Simulation summary

When In_{Sn} in SnSiO4 (space group Cmmm) (substituted fraction x = 1/4) is calculated with PBE+D3 (remark: doubtful: it includes the strain energy of another functional's geometry), the ΔE_sub is 2.0 eV. We ran DFT (LDA) on Cl substituting for S (site 1 of 2) in Mo4S2Se5Te (space group P3m1) (1 in 6) (remark: doubtful: it includes the strain energy of another functional's geometry) and found that its ΔE_sub is 1.0 eV. We ran DFT-PBE on Si_{As} in AuSrAs (space group Cmcm) (ε_biaxial = +3%, strain plane (10-10) in the ordered-cell basis, doping level 1/8) and found that its ΔE_sub is 0.7 eV. We ran MACE-MPA-0 (machine-learned potential) on Zr_{Y} (site 2 of 3) in InScY6N8 (space group C2/m) (substituted fraction x = 1/12) and found that its ΔE_sub is -0.5 eV. When Nb_{W} (next to 6 Te) in WSeTe (space group P-6m2) (-0.5% biaxial strain in the (0001) plane, 1/8 doping) is calculated with rev-vdW-DF2 (remark: doubtful), the ΔE_sub is -0.9 eV. When Cd substituting for Al in AgAlS2 (space group P3m1) (1 in 9) is calculated with SevenNet-0 (machine-learned potential), the ΔE_sub is 2.1 eV. When Cl substituting for S in Pb4SSeTe2 (space group R3m) (1 in 4) is calculated with DFT-PBE (remark: doubtful: it includes the strain energy of another functional's geometry), the ΔE_sub is -0.3 eV. When Si substituting for Ge in GeC7 (space group P-43m) (1 in 8) is calculated with DFT (LDA) (remark: doubtful), the ΔE_sub is -2.1 eV. We ran PET-OMAD-S (machine-learned potential) on As substituting for Si in NiSi2 (space group Immm) (under +2% of biaxial strain in the (110) plane, 1 in 16) and found that its ΔE_sub is 0.8 eV. When Sn_{Ti} in HfTi2CN2 (space group I4/mmm) (substituted fraction x = 1/10) is calculated with DFT-PBE, the ΔE_sub is 5.7 eV. When Zn_{Li} in BiLiCl6 (space group R-3) (substituted fraction x = 1/4) is calculated with WC (remark: doubtful: it includes the strain energy of another functional's geometry), the ΔE_sub is 0.5 eV. When Bi_{Pb} in rock-salt PbSe (space group Fm-3m) (substituted fraction x = 1/16) is calculated with MACE-MPA-0 (machine-learned potential), the ΔE_sub is 0.5 eV.